Relaxed structures from a DFT study of Ga at the Σ13 (510)[001] symmetric tilt grain boundary in bcc Mo

They can include metastable forms and reference structures, such as a clean host or a free molecule. Learned potentials proposed many of the starting structures, and made any amorphous part.

A periodic cell (1 Ga and 126 Mo atoms), relaxed in r2SCAN with the first 18 atoms held:
127
Lattice="4.7262 8.0329 0 -4.7262 8.0329 0 0 0 26.3832" pbc="T T T"
Mo -3.151 6.823 0
Mo 0 6.823 0
Mo 3.151 6.823 0
Mo -3.151 9.971 0
Mo 0 9.97 0
Mo 3.151 9.97 0
Mo 0 3.778 1.269
Mo -1.575 11.81 1.269
Mo 1.575 11.81 1.269
Mo 0 0.577 1.606
Mo -1.575 8.61 1.606
Mo 1.575 8.61 1.606
Mo 0 0.577 24.777
Mo -1.575 8.61 24.777
Mo 1.575 8.61 24.777
Mo 0 3.778 25.114
Mo -1.575 11.81 25.114
Mo 1.575 11.81 25.114
Mo -1.576 5.632 2.174
Mo 1.575 5.632 2.174
Mo -0.001 13.664 2.176
Mo -3.15 10.492 2.962
Mo 0 10.493 2.965
Mo 3.15 10.492 2.962
Mo -3.15 7.409 3.435
Mo 0 7.41 3.435
Mo 3.15 7.409 3.436
Mo -0.001 4.351 4.148
Mo -1.574 12.383 4.148
Mo 1.574 12.383 4.148
Mo 0 1.222 4.708
Mo -1.574 9.259 4.717
Mo 1.574 9.259 4.717
Mo -1.577 6.186 5.3
Mo 1.576 6.186 5.3
Mo 0 14.216 5.299
Mo -1.579 3.09 5.952
Mo 1.576 3.09 5.952
Mo -0.001 11.124 5.963
Mo -3.149 8.037 6.562
Mo -0.001 8.038 6.564
Mo 3.147 8.037 6.562
Mo -0.002 4.958 7.166
Mo -1.576 12.988 7.169
Mo 1.573 12.988 7.169
Mo -0.002 1.849 7.775
Mo -1.576 9.886 7.819
Mo 1.571 9.886 7.819
Mo -1.576 6.813 8.41
Mo 1.572 6.814 8.411
Mo -0.002 14.849 8.405
Mo -1.583 3.694 8.954
Mo 1.578 3.694 8.952
Mo -0.002 11.728 8.989
Mo -3.139 8.653 9.689
Mo -0.002 8.656 9.708
Mo 3.136 8.653 9.69
Mo -3.17 5.597 10.179
Mo -0.002 5.591 10.178
Mo 3.166 5.599 10.177
Mo -0.003 2.416 10.752
Mo -1.568 10.44 10.936
Mo 1.561 10.443 10.937
Mo -1.567 7.447 11.565
Mo 1.567 7.448 11.564
Mo 0 15.505 11.557
Mo -1.658 4.321 11.841
Mo 1.651 4.325 11.835
Mo -0.008 12.284 11.919
Ga 0.002 2.979 13.188
Mo -3.169 6.092 13.192
Mo 0.001 6.06 13.192
Mo 3.172 6.091 13.192
Mo -3.016 9.164 13.22
Mo 3.017 9.165 13.208
Mo 0 9.269 13.186
Mo -1.649 4.321 14.546
Mo 1.659 4.322 14.543
Mo 0.008 12.284 14.465
Mo -1.563 7.444 14.822
Mo 1.57 7.445 14.821
Mo 0.004 15.502 14.829
Mo -1.56 10.44 15.445
Mo 1.568 10.439 15.446
Mo 0.003 2.414 15.627
Mo -3.165 5.595 16.207
Mo 0.003 5.588 16.206
Mo 3.171 5.594 16.206
Mo -3.135 8.651 16.695
Mo 0.003 8.653 16.677
Mo 3.141 8.65 16.695
Mo -1.577 3.692 17.431
Mo 1.583 3.692 17.43
Mo 0.003 11.725 17.395
Mo -1.572 6.813 17.975
Mo 1.577 6.813 17.974
Mo 0.002 14.85 17.979
Mo 0.002 1.848 18.607
Mo -1.572 9.885 18.564
Mo 1.575 9.885 18.564
Mo 0.002 4.957 19.217
Mo -1.573 12.986 19.214
Mo 1.576 12.986 19.214
Mo -3.146 8.035 19.822
Mo 0.003 8.037 19.82
Mo 3.15 8.035 19.822
Mo -1.574 3.088 20.432
Mo 1.58 3.088 20.432
Mo 0.003 11.123 20.422
Mo -1.574 6.185 21.084
Mo 1.578 6.184 21.084
Mo 0.003 14.214 21.085
Mo 0.002 1.219 21.675
Mo -1.572 9.256 21.666
Mo 1.576 9.257 21.666
Mo 0.002 4.35 22.235
Mo -1.572 12.382 22.235
Mo 1.576 12.382 22.235
Mo -3.148 7.409 22.949
Mo 0.002 7.41 22.949
Mo 3.152 7.409 22.948
Mo -3.148 10.492 23.422
Mo 0.001 10.492 23.419
Mo 3.152 10.492 23.421
Mo -1.575 5.632 24.21
Mo 1.576 5.632 24.21
Mo 0.001 13.664 24.208

A periodic cell (1 Ga and 125 Mo atoms), relaxed in r2SCAN with the first 18 atoms held:
126
Lattice="4.7262 8.0329 0 -4.7262 8.0329 0 0 0 26.3832" pbc="T T T"
Mo -3.151 6.823 0
Mo 0 6.823 0
Mo 3.151 6.823 0
Mo -3.151 9.971 0
Mo 0 9.97 0
Mo 3.151 9.97 0
Mo 0 3.778 1.269
Mo -1.575 11.81 1.269
Mo 1.575 11.81 1.269
Mo 0 0.577 1.606
Mo -1.575 8.61 1.606
Mo 1.575 8.61 1.606
Mo 0 0.577 24.777
Mo -1.575 8.61 24.777
Mo 1.575 8.61 24.777
Mo 0 3.778 25.114
Mo -1.575 11.81 25.114
Mo 1.575 11.81 25.114
Mo -1.575 5.631 2.202
Mo 1.576 5.632 2.194
Mo 0 13.664 2.199
Mo -3.15 10.501 2.984
Mo 0 10.497 2.978
Mo 3.151 10.496 2.978
Mo -3.15 7.415 3.45
Mo 0.001 7.414 3.459
Mo 3.152 7.414 3.46
Mo 0.002 4.353 4.176
Mo -1.576 12.386 4.175
Mo 1.576 12.386 4.175
Mo 0.002 1.233 4.743
Mo -1.576 9.265 4.743
Mo 1.577 9.265 4.745
Mo -1.573 6.19 5.339
Mo 1.576 6.189 5.329
Mo -0.001 14.223 5.338
Mo -1.575 3.093 5.997
Mo 1.575 3.105 6.018
Mo -0.001 11.127 5.996
Mo -3.151 8.049 6.594
Mo -0.002 8.045 6.604
Mo 3.151 8.045 6.604
Mo 0.002 4.957 7.205
Mo -1.577 12.991 7.205
Mo 1.576 12.991 7.208
Mo 0.001 1.862 7.864
Mo -1.578 9.896 7.863
Mo 1.574 9.898 7.872
Mo -1.583 6.826 8.447
Mo 1.576 6.821 8.439
Mo 0.007 14.859 8.447
Mo -1.576 3.699 9.031
Mo -0.001 11.732 9.03
Mo 1.574 3.704 9.108
Mo -3.151 8.663 9.75
Mo -0.003 8.679 9.745
Mo 3.152 8.68 9.744
Mo -3.153 5.569 10.222
Mo -0.03 5.62 10.198
Mo 3.176 5.623 10.195
Mo -0.002 2.388 10.988
Mo -1.578 10.421 10.987
Mo 1.571 10.435 11.012
Mo 1.576 7.441 11.568
Mo -1.585 7.452 11.588
Mo 0.011 15.486 11.588
Ga 1.576 4.334 11.838
Mo -1.565 4.229 11.933
Mo -0.023 12.265 11.931
Mo -3.149 6.066 13.188
Mo 0.006 6.091 13.175
Mo 3.148 6.095 13.175
Mo -3.151 9.176 13.195
Mo 0 9.244 13.208
Mo 3.153 9.246 13.206
Mo 1.581 4.195 14.387
Mo -1.578 4.24 14.457
Mo 0.017 12.272 14.456
Mo -1.577 7.435 14.791
Mo 1.579 7.427 14.781
Mo 0.011 15.467 14.792
Mo 0.008 2.384 15.375
Mo -1.573 10.418 15.374
Mo 1.58 10.411 15.379
Mo 0.021 5.53 16.141
Mo 3.137 5.531 16.139
Mo -3.147 5.557 16.167
Mo -3.147 8.641 16.647
Mo 0.005 8.626 16.637
Mo 3.152 8.626 16.637
Mo 1.578 3.666 17.346
Mo -1.572 3.666 17.354
Mo 0.002 11.699 17.355
Mo -1.571 6.792 17.925
Mo 1.578 6.786 17.918
Mo 0.001 14.824 17.925
Mo 0.003 1.832 18.515
Mo -1.573 9.865 18.515
Mo 1.578 9.865 18.516
Mo 0.002 4.931 19.169
Mo -1.574 12.965 19.169
Mo 1.577 12.964 19.176
Mo -3.148 8.015 19.781
Mo 0.002 8.017 19.78
Mo 3.152 8.018 19.78
Mo -1.573 3.072 20.388
Mo 1.578 3.07 20.387
Mo 0.003 11.104 20.388
Mo -1.572 6.17 21.048
Mo 1.579 6.169 21.046
Mo 0.002 14.202 21.047
Mo 0.002 1.213 21.638
Mo -1.573 9.247 21.638
Mo 1.578 9.246 21.638
Mo 0.002 4.338 22.207
Mo -1.574 12.371 22.206
Mo 1.577 12.37 22.207
Mo -3.149 7.405 22.924
Mo 0.001 7.404 22.925
Mo 3.152 7.404 22.925
Mo -3.149 10.489 23.404
Mo 0.002 10.488 23.404
Mo 3.152 10.487 23.404
Mo -1.575 5.628 24.186
Mo 1.577 5.627 24.186
Mo 0 13.66 24.185

A periodic cell (1 Ga and 125 Mo atoms), relaxed in r2SCAN with the first 18 atoms held:
126
Lattice="4.7262 8.0329 0 -4.7262 8.0329 0 0 0 26.3832" pbc="T T T"
Mo -3.151 6.823 0
Mo 0 6.823 0
Mo 3.151 6.823 0
Mo -3.151 9.971 0
Mo 0 9.97 0
Mo 3.151 9.97 0
Mo 0 3.778 1.269
Mo -1.575 11.81 1.269
Mo 1.575 11.81 1.269
Mo 0 0.577 1.606
Mo -1.575 8.61 1.606
Mo 1.575 8.61 1.606
Mo 0 0.577 24.777
Mo -1.575 8.61 24.777
Mo 1.575 8.61 24.777
Mo 0 3.778 25.114
Mo -1.575 11.81 25.114
Mo 1.575 11.81 25.114
Mo -1.575 5.629 2.2
Mo 1.575 5.629 2.201
Mo -0.001 13.663 2.2
Mo -3.153 10.493 2.982
Mo -0.001 10.493 2.982
Mo 3.151 10.493 2.982
Mo -3.151 7.409 3.462
Mo 0 7.408 3.458
Mo 3.15 7.409 3.462
Mo -0.001 4.346 4.183
Mo -1.577 12.378 4.176
Mo 1.574 12.378 4.176
Mo -0.001 1.222 4.742
Mo -1.577 9.256 4.749
Mo 1.575 9.256 4.749
Mo -1.576 6.18 5.34
Mo 1.571 6.179 5.34
Mo -0.002 14.213 5.338
Mo -1.576 3.083 6.003
Mo 1.57 3.083 6.004
Mo -0.003 11.115 6
Mo -3.152 8.031 6.609
Mo -0.003 8.028 6.603
Mo 3.146 8.031 6.609
Mo -0.003 4.953 7.238
Mo -1.58 12.976 7.21
Mo 1.574 12.976 7.21
Mo -0.004 1.852 7.862
Mo -1.579 9.879 7.873
Mo 1.571 9.88 7.872
Mo -1.574 6.803 8.462
Mo 1.566 6.803 8.462
Mo -0.004 14.838 8.461
Mo -1.583 3.685 9.042
Mo 1.572 3.685 9.043
Mo -0.005 11.719 9.035
Mo -0.005 8.647 9.742
Mo -3.158 8.656 9.747
Mo 3.149 8.657 9.747
Mo -3.161 5.567 10.22
Mo 3.148 5.569 10.22
Mo -0.006 5.574 10.305
Mo -0.008 2.379 11.005
Mo -1.583 10.429 10.996
Mo 1.565 10.43 10.995
Mo -1.593 7.469 11.584
Mo 1.588 7.468 11.583
Mo -0.002 15.479 11.591
Mo -1.593 4.228 11.942
Mo 1.571 4.228 11.939
Mo -0.013 12.273 11.93
Mo -3.151 6.081 13.192
Ga 0.001 6.064 13.193
Mo 3.152 6.081 13.193
Mo -3.161 9.221 13.192
Mo 0 9.165 13.188
Mo 3.159 9.221 13.189
Mo -1.571 4.228 14.444
Mo 1.593 4.23 14.443
Mo 0.014 12.273 14.453
Mo -1.585 7.468 14.801
Mo 1.595 7.47 14.8
Mo 0.006 15.479 14.793
Mo 0.009 2.379 15.377
Mo -1.565 10.43 15.386
Mo 1.582 10.429 15.389
Mo 0.007 5.573 16.078
Mo -3.148 5.567 16.165
Mo 3.161 5.567 16.164
Mo 0.005 8.647 16.641
Mo -3.148 8.656 16.636
Mo 3.159 8.656 16.637
Mo -1.572 3.685 17.341
Mo 1.583 3.685 17.341
Mo 0.006 11.719 17.349
Mo -1.565 6.804 17.922
Mo 1.575 6.804 17.922
Mo 0.005 14.84 17.923
Mo 0.005 1.853 18.521
Mo -1.571 9.88 18.51
Mo 1.58 9.88 18.512
Mo 0.004 4.954 19.144
Mo -1.573 12.976 19.173
Mo 1.581 12.976 19.174
Mo -3.145 8.031 19.775
Mo 0.004 8.029 19.781
Mo 3.154 8.03 19.775
Mo -1.569 3.083 20.38
Mo 1.577 3.083 20.381
Mo 0.004 11.115 20.385
Mo -1.57 6.179 21.043
Mo 1.577 6.179 21.043
Mo 0.004 14.213 21.046
Mo 0.003 1.221 21.641
Mo -1.572 9.255 21.634
Mo 1.579 9.254 21.634
Mo 0.004 4.346 22.199
Mo -1.572 12.379 22.207
Mo 1.579 12.378 22.208
Mo -3.148 7.41 22.922
Mo 0.002 7.409 22.926
Mo 3.152 7.41 22.922
Mo -3.15 10.493 23.402
Mo 0.002 10.493 23.402
Mo 3.154 10.494 23.401
Mo -1.574 5.629 24.183
Mo 1.577 5.629 24.182
Mo 0.001 13.663 24.185

A periodic cell (1 Ga and 125 Mo atoms), relaxed in r2SCAN with the first 18 atoms held:
126
Lattice="4.7262 8.0329 0 -4.7262 8.0329 0 0 0 26.3832" pbc="T T T"
Mo -3.151 6.823 0
Mo 0 6.823 0
Mo 3.151 6.823 0
Mo -3.151 9.971 0
Mo 0 9.97 0
Mo 3.151 9.97 0
Mo 0 3.778 1.269
Mo -1.575 11.81 1.269
Mo 1.575 11.81 1.269
Mo 0 0.577 1.606
Mo -1.575 8.61 1.606
Mo 1.575 8.61 1.606
Mo 0 0.577 24.777
Mo -1.575 8.61 24.777
Mo 1.575 8.61 24.777
Mo 0 3.778 25.114
Mo -1.575 11.81 25.114
Mo 1.575 11.81 25.114
Mo -1.575 5.63 2.202
Mo 1.573 5.63 2.203
Mo -0.001 13.665 2.198
Mo -3.154 10.494 2.98
Mo -0.001 10.496 2.981
Mo 3.152 10.495 2.98
Mo -3.15 7.412 3.462
Mo -0.001 7.412 3.451
Mo 3.149 7.412 3.462
Mo -0.001 4.357 4.19
Mo -1.579 12.381 4.176
Mo 1.576 12.381 4.176
Mo -0.002 1.234 4.74
Mo -1.577 9.261 4.75
Mo 1.574 9.261 4.749
Mo -1.574 6.184 5.334
Mo 1.57 6.184 5.334
Mo -0.002 14.219 5.339
Mo -1.578 3.088 5.997
Mo 1.572 3.089 5.997
Mo -0.003 11.124 6.001
Mo -3.159 8.041 6.601
Mo -0.003 8.032 6.588
Mo 3.153 8.041 6.601
Mo -1.575 12.985 7.204
Mo 1.57 12.986 7.204
Mo -0.003 4.954 7.263
Mo -0.004 1.846 7.872
Mo -1.579 9.899 7.868
Mo 1.571 9.899 7.867
Mo -1.602 6.837 8.418
Mo 1.593 6.837 8.419
Mo -0.004 14.839 8.452
Mo -1.592 3.678 9.028
Mo 1.583 3.68 9.029
Mo -0.004 11.714 9.036
Mo -0.004 8.623 9.745
Mo -3.16 8.654 9.732
Mo 3.151 8.654 9.733
Mo -3.145 5.574 10.214
Mo 3.135 5.575 10.213
Ga -0.006 5.68 10.225
Mo -0.007 2.381 10.991
Mo -1.584 10.429 11.013
Mo 1.57 10.428 11.013
Mo -1.6 7.482 11.6
Mo 1.596 7.481 11.6
Mo -0.001 15.492 11.588
Mo -1.569 4.225 11.899
Mo 1.55 4.223 11.898
Mo -0.013 12.27 11.933
Mo 0.002 6.055 13.118
Mo -3.152 6.082 13.182
Mo 3.155 6.082 13.182
Mo -3.147 9.232 13.193
Mo 0.001 9.227 13.221
Mo 3.148 9.23 13.193
Mo -1.579 4.221 14.42
Mo 1.603 4.22 14.418
Mo 0.013 12.271 14.453
Mo -1.564 7.42 14.789
Mo 1.576 7.421 14.79
Mo 0.006 15.474 14.794
Mo 0.009 2.393 15.383
Mo -1.563 10.409 15.386
Mo 1.582 10.409 15.387
Mo 0.007 5.554 16.131
Mo -3.142 5.552 16.153
Mo 3.155 5.552 16.152
Mo -3.145 8.637 16.635
Mo 0.005 8.633 16.636
Mo 3.156 8.636 16.635
Mo -1.568 3.671 17.347
Mo 1.58 3.671 17.346
Mo 0.006 11.701 17.355
Mo -1.569 6.791 17.921
Mo 1.579 6.791 17.922
Mo 0.005 14.827 17.923
Mo 0.005 1.836 18.517
Mo -1.571 9.867 18.514
Mo 1.58 9.867 18.515
Mo 0.004 4.935 19.165
Mo -1.572 12.966 19.171
Mo 1.581 12.966 19.171
Mo -3.146 8.019 19.779
Mo 0.005 8.019 19.779
Mo 3.155 8.019 19.778
Mo -1.57 3.073 20.386
Mo 1.579 3.072 20.385
Mo 0.004 11.106 20.387
Mo -1.571 6.17 21.046
Mo 1.579 6.17 21.045
Mo 0.004 14.204 21.047
Mo 0.004 1.214 21.638
Mo -1.572 9.247 21.637
Mo 1.579 9.247 21.637
Mo 0.003 4.339 22.205
Mo -1.573 12.372 22.207
Mo 1.579 12.372 22.207
Mo -3.148 7.405 22.925
Mo 0.002 7.405 22.924
Mo 3.153 7.405 22.924
Mo -3.149 10.488 23.404
Mo 0.002 10.488 23.403
Mo 3.153 10.489 23.404
Mo -1.574 5.628 24.184
Mo 1.577 5.627 24.184
Mo 0.001 13.661 24.184

A periodic cell (1 Ga and 125 Mo atoms), relaxed in r2SCAN with the first 18 atoms held:
126
Lattice="4.7262 8.0329 0 -4.7262 8.0329 0 0 0 26.3832" pbc="T T T"
Mo -3.151 6.823 0
Mo 0 6.823 0
Mo 3.151 6.823 0
Mo -3.151 9.971 0
Mo 0 9.97 0
Mo 3.151 9.97 0
Mo 0 3.778 1.269
Mo -1.575 11.81 1.269
Mo 1.575 11.81 1.269
Mo 0 0.577 1.606
Mo -1.575 8.61 1.606
Mo 1.575 8.61 1.606
Mo 0 0.577 24.777
Mo -1.575 8.61 24.777
Mo 1.575 8.61 24.777
Mo 0 3.778 25.114
Mo -1.575 11.81 25.114
Mo 1.575 11.81 25.114
Mo -1.576 5.63 2.195
Mo 1.575 5.63 2.196
Mo -0.001 13.663 2.194
Mo -3.152 10.494 2.978
Mo -0.001 10.494 2.978
Mo 3.15 10.495 2.978
Mo -3.152 7.411 3.455
Mo 0 7.41 3.458
Mo 3.151 7.412 3.455
Mo 0 4.348 4.171
Mo -1.576 12.382 4.174
Mo 1.576 12.382 4.175
Mo 0 1.232 4.749
Mo -1.576 9.259 4.74
Mo 1.575 9.259 4.74
Mo -1.576 6.184 5.335
Mo 1.574 6.184 5.335
Mo -0.001 14.218 5.33
Mo -1.578 3.089 5.991
Mo 1.575 3.09 5.99
Mo -0.002 11.12 5.999
Mo -3.155 8.032 6.589
Mo -0.002 8.038 6.598
Mo 3.151 8.031 6.589
Mo -0.002 4.95 7.201
Mo -1.576 12.98 7.205
Mo 1.573 12.981 7.205
Mo -0.003 1.861 7.875
Mo -1.578 9.89 7.86
Mo 1.572 9.891 7.861
Mo -1.577 6.819 8.444
Mo 1.572 6.819 8.444
Mo -0.003 14.836 8.448
Mo -1.583 3.696 9.025
Mo 1.577 3.697 9.026
Mo -0.003 11.722 9.031
Mo -3.135 8.633 9.697
Mo 3.13 8.633 9.698
Mo -0.003 8.671 9.746
Mo -3.155 5.574 10.225
Mo -0.004 5.611 10.193
Mo 3.146 5.575 10.225
Mo -1.617 10.446 11
Mo 1.604 10.445 11.001
Ga -0.005 2.251 11.097
Mo -1.573 7.464 11.584
Mo 1.573 7.464 11.585
Mo 0.001 15.533 11.588
Mo -1.545 4.272 11.896
Mo 1.526 4.27 11.899
Mo -0.01 12.277 11.924
Mo -3.155 6.094 13.19
Mo 0.003 6.1 13.182
Mo 3.161 6.093 13.189
Mo 0.001 9.246 13.206
Mo -3.135 9.235 13.294
Mo 3.136 9.234 13.294
Mo -1.58 4.254 14.424
Mo 1.606 4.255 14.425
Mo 0.012 12.294 14.455
Mo 1.582 7.45 14.795
Mo -1.567 7.451 14.794
Mo 0.007 15.483 14.817
Mo 0.01 2.408 15.383
Mo -1.563 10.434 15.385
Mo 1.583 10.433 15.384
Mo -3.142 5.568 16.165
Mo 0.008 5.558 16.156
Mo 3.158 5.568 16.165
Mo 0.006 8.649 16.644
Mo -3.145 8.652 16.649
Mo 3.158 8.652 16.648
Mo -1.568 3.683 17.35
Mo 1.581 3.683 17.351
Mo 0.006 11.713 17.362
Mo -1.569 6.803 17.93
Mo 1.58 6.803 17.93
Mo 0.005 14.838 17.935
Mo 0.005 1.848 18.522
Mo -1.57 9.88 18.523
Mo 1.581 9.88 18.523
Mo 0.005 4.943 19.177
Mo -1.571 12.976 19.179
Mo 1.581 12.976 19.178
Mo -3.146 8.029 19.787
Mo 0.005 8.027 19.786
Mo 3.155 8.029 19.787
Mo -1.571 3.082 20.39
Mo 1.58 3.082 20.39
Mo 0.005 11.113 20.393
Mo -1.571 6.178 21.052
Mo 1.58 6.178 21.051
Mo 0.004 14.212 21.053
Mo 0.004 1.22 21.642
Mo -1.571 9.252 21.642
Mo 1.579 9.252 21.642
Mo 0.004 4.344 22.211
Mo -1.572 12.377 22.21
Mo 1.579 12.377 22.21
Mo -3.148 7.408 22.929
Mo 0.003 7.408 22.928
Mo 3.153 7.408 22.929
Mo -3.148 10.491 23.406
Mo 0.003 10.491 23.407
Mo 3.153 10.492 23.406
Mo -1.574 5.629 24.189
Mo 1.577 5.629 24.189
Mo 0.002 13.662 24.19

A periodic cell (1 Ga and 125 Mo atoms), relaxed in r2SCAN with the first 18 atoms held:
126
Lattice="4.7262 8.0329 0 -4.7262 8.0329 0 0 0 26.3832" pbc="T T T"
Mo -3.151 6.823 0
Mo 0 6.823 0
Mo 3.151 6.823 0
Mo -3.151 9.971 0
Mo 0 9.97 0
Mo 3.151 9.97 0
Mo 0 3.778 1.269
Mo -1.575 11.81 1.269
Mo 1.575 11.81 1.269
Mo 0 0.577 1.606
Mo -1.575 8.61 1.606
Mo 1.575 8.61 1.606
Mo 0 0.577 24.777
Mo -1.575 8.61 24.777
Mo 1.575 8.61 24.777
Mo 0 3.778 25.114
Mo -1.575 11.81 25.114
Mo 1.575 11.81 25.114
Mo -1.576 5.631 2.188
Mo 1.574 5.63 2.191
Mo -0.001 13.663 2.19
Mo -3.152 10.492 2.973
Mo -0.001 10.493 2.976
Mo 3.15 10.493 2.976
Mo -0.001 7.409 3.45
Mo 3.15 7.409 3.449
Mo -3.151 7.409 3.452
Mo -0.002 4.348 4.167
Mo -1.576 12.381 4.167
Mo 1.574 12.379 4.165
Mo -0.002 1.223 4.734
Mo -1.576 9.256 4.734
Mo 1.574 9.256 4.737
Mo -1.578 6.181 5.324
Mo 1.574 6.183 5.326
Mo -0.002 14.214 5.325
Mo -1.579 3.088 5.989
Mo 1.573 3.086 5.979
Mo -0.003 11.12 5.989
Mo -3.154 8.034 6.592
Mo -0.003 8.032 6.586
Mo 3.147 8.033 6.586
Mo -0.004 4.95 7.199
Mo -1.579 12.983 7.198
Mo 1.572 12.983 7.193
Mo -0.007 1.853 7.84
Mo -1.577 9.886 7.84
Mo 1.571 9.887 7.859
Mo -1.576 6.804 8.436
Mo 1.572 6.811 8.449
Mo -0.007 14.837 8.437
Mo -1.58 3.689 9.024
Mo 1.571 3.682 9.004
Mo -0.004 11.721 9.022
Mo -3.155 8.642 9.707
Mo -0.001 8.658 9.719
Mo 3.142 8.658 9.719
Mo -3.157 5.566 10.21
Mo -0.003 5.575 10.216
Mo 3.141 5.575 10.216
Mo -0.016 2.402 10.944
Mo -1.577 10.437 10.944
Mo 1.567 10.428 11
Mo -1.56 7.46 11.559
Mo 1.574 7.463 11.597
Mo -0.018 15.492 11.559
Mo -1.595 4.249 11.934
Mo 1.562 4.262 11.912
Mo -0.006 12.282 11.931
Mo -3.149 6.15 13.193
Mo -0.004 6.082 13.192
Mo 3.16 6.08 13.192
Mo -0.044 9.223 13.19
Mo 3.196 9.221 13.193
Ga -3.147 9.342 13.191
Mo -1.566 4.249 14.453
Mo 1.59 4.263 14.475
Mo 0.021 12.283 14.453
Mo -1.552 7.46 14.825
Mo 1.583 7.464 14.786
Mo -0.01 15.493 14.824
Mo 0.004 2.402 15.438
Mo -1.558 10.436 15.44
Mo 1.586 10.429 15.384
Mo -3.142 5.564 16.173
Mo 0.012 5.575 16.168
Mo 3.156 5.575 16.169
Mo -3.144 8.64 16.675
Mo 0.011 8.657 16.665
Mo 3.154 8.658 16.665
Mo -1.567 3.689 17.362
Mo 1.583 3.683 17.381
Mo 0.008 11.721 17.362
Mo -1.566 6.806 17.948
Mo 1.582 6.813 17.936
Mo 0.004 14.838 17.948
Mo 0.004 1.854 18.542
Mo -1.567 9.886 18.544
Mo 1.582 9.887 18.525
Mo 0.006 4.95 19.185
Mo -1.57 12.983 19.185
Mo 1.581 12.984 19.189
Mo -3.145 8.035 19.791
Mo 0.006 8.032 19.797
Mo 3.156 8.032 19.798
Mo -1.57 3.087 20.395
Mo 1.581 3.086 20.405
Mo 0.006 11.12 20.396
Mo -1.57 6.18 21.06
Mo 1.581 6.182 21.058
Mo 0.006 14.213 21.06
Mo 0.004 1.222 21.648
Mo -1.571 9.255 21.649
Mo 1.58 9.255 21.646
Mo 0.004 4.348 22.216
Mo -1.571 12.38 22.215
Mo 1.579 12.38 22.218
Mo -3.148 7.409 22.932
Mo 0.003 7.41 22.934
Mo 3.154 7.41 22.935
Mo -3.148 10.492 23.411
Mo 0.003 10.493 23.408
Mo 3.154 10.494 23.408
Mo -1.574 5.631 24.196
Mo 1.577 5.63 24.194
Mo 0.001 13.663 24.194

A slab (1 Ga and 125 Mo atoms), relaxed in r2SCAN with the first 18 atoms held:
126
Lattice="4.7262 8.0329 0 -4.7262 8.0329 0 0 0 38.15" pbc="T T F"
Mo -0.001 0.581 16.855
Mo -1.576 8.614 16.855
Mo 1.574 8.614 16.855
Mo -0.001 3.778 17.191
Mo -1.576 11.811 17.191
Mo 1.574 11.811 17.191
Mo -3.152 6.834 18.464
Mo -0.001 6.834 18.464
Mo 3.15 6.834 18.464
Mo -3.152 9.975 18.459
Mo -0.001 9.975 18.459
Mo 3.15 9.975 18.459
Mo -0.001 3.777 19.731
Mo -1.576 11.81 19.731
Mo 1.574 11.81 19.731
Mo -0.001 0.579 20.065
Mo -1.576 8.612 20.065
Mo 1.574 8.612 20.065
Mo -1.575 4.221 6.505
Mo 1.576 4.223 6.505
Mo 0.001 12.254 6.505
Mo -1.574 7.4 7.108
Mo 1.576 7.396 7.108
Mo -0.001 15.432 7.108
Mo 0.001 2.53 7.527
Mo -1.575 10.563 7.527
Mo 1.576 10.563 7.527
Mo -3.15 5.581 8.118
Mo 0 5.581 8.119
Mo 3.151 5.581 8.119
Mo -3.15 8.635 8.733
Mo 0 8.635 8.733
Mo 3.151 8.635 8.733
Mo -1.575 3.693 9.407
Mo 1.576 3.692 9.407
Mo 0.001 11.726 9.407
Mo -1.575 6.796 10.054
Mo 1.576 6.796 10.054
Mo 0 14.829 10.054
Mo 0 1.842 10.616
Mo -1.575 9.875 10.616
Mo 1.576 9.874 10.616
Mo 0 4.949 11.226
Mo -1.575 12.982 11.226
Mo 1.576 12.982 11.226
Mo -3.151 8.03 11.87
Mo 0 8.03 11.87
Mo 3.151 8.03 11.87
Mo -1.575 3.089 12.464
Mo 1.575 3.089 12.464
Mo 0 11.122 12.464
Mo -1.575 6.181 13.14
Mo 1.575 6.182 13.14
Mo 0 14.214 13.14
Mo 0 1.228 13.719
Mo -1.576 9.261 13.719
Mo 1.575 9.261 13.719
Mo 0 4.35 14.279
Mo -1.576 12.383 14.279
Mo 1.575 12.383 14.279
Mo -3.151 7.412 15.007
Mo 0 7.412 15.007
Mo 3.15 7.413 15.007
Mo -3.151 10.496 15.479
Mo -0.001 10.496 15.478
Mo 3.15 10.496 15.478
Mo -1.576 5.632 16.269
Mo 1.575 5.632 16.269
Mo -0.001 13.665 16.269
Mo -1.576 5.631 20.656
Mo 1.575 5.631 20.657
Mo -0.001 13.665 20.656
Mo -3.151 10.499 21.432
Mo -0.002 10.5 21.439
Mo 3.151 10.5 21.439
Mo -3.151 7.415 21.915
Mo -0.001 7.413 21.909
Mo 3.15 7.414 21.909
Mo -0.001 4.354 22.644
Mo -1.576 12.387 22.644
Mo 1.575 12.387 22.634
Mo 0.001 1.231 23.197
Mo -1.577 9.264 23.197
Mo 1.575 9.264 23.196
Mo -1.577 6.189 23.793
Mo 1.575 6.191 23.795
Mo 0.001 14.222 23.793
Mo -1.574 3.101 24.467
Mo 1.575 3.101 24.453
Mo -0.002 11.134 24.467
Mo -0.001 8.035 25.035
Mo 3.151 8.035 25.035
Mo -3.151 8.044 25.061
Mo 0 4.956 25.686
Mo -1.575 12.989 25.686
Mo 1.575 12.995 25.669
Mo -0.001 1.861 26.293
Mo -1.574 9.894 26.293
Mo 1.575 9.897 26.301
Mo -1.575 6.808 26.907
Mo 1.576 6.812 26.92
Mo 0 14.841 26.907
Mo -1.583 3.712 27.538
Mo 1.576 3.704 27.533
Mo 0.008 11.745 27.538
Mo 0.002 8.659 28.113
Mo 3.149 8.659 28.113
Mo -3.15 8.665 28.166
Mo -3.15 5.547 28.735
Mo 0.008 5.556 28.742
Mo 3.144 5.556 28.742
Mo -0.026 2.482 29.398
Mo -1.548 10.514 29.398
Mo 1.576 10.486 29.456
Mo -1.559 7.427 30.01
Mo -0.016 15.46 30.01
Mo 1.576 7.426 30.055
Mo -1.591 4.402 30.62
Mo 0.016 12.435 30.621
Mo 1.576 4.345 30.654
Mo -0.067 9.294 31.05
Mo 3.219 9.294 31.05
Ga -3.15 9.291 31.189
Mo 0.031 6.05 31.63
Mo 3.122 6.05 31.63
Mo -3.15 6.184 31.612
